{"compound": "clean TiN(100) surface after addition of 5.6 O/nm²", "system": "recoil ejection of TiO2 from the surface, kick along the outward normal to the group TiO2 as a whole with ligands that it shared with its neighbours, which has 2 Ti-N and 2 O-Ti bonds to the surface and whose Ti lies 1.04 Å below the highest atom, 0.71 nm² cell at 0 K", "method": "r²SCAN molecular dynamics", "remark": "not checked against measurements", "outward translational energy of desorbed TiO2 (estimated, 16.89 eV recoil) [eV]": 1.09}
{"compound": "cubic diindium trioxide", "system": "Mn incorporated on the In sublattice, on the In site with 6 O neighbours at a mean 2.19 Å, net spin 3 μB at charge +1 and 4 μB at charge 0, in a metastable form at charge +1", "method": "HSE06 + one-dimensional multiphonon theory", "remark": "other routes probably dominate; depends on where the coupling is taken; such values missed their lab check badly, and real capture can be far faster", "direct multiphonon electron capture cross-section at 300 K, charge state +1 [cm²]": 1.1e-17, "direct multiphonon electron capture cross-section at 150 K, charge state +1 [cm²]": 2.1e-17, "direct multiphonon electron capture cross-section at 450 K, charge state +1 [cm²]": 7e-18, "direct multiphonon electron capture coefficient at 300 K for the defect in charge state +1 [cm³/s]": 2.7e-10, "apparent activation energy for thermally activated electron capture, from σ_n(T) near 300 K, capture at charge +1 [eV]": -0.03}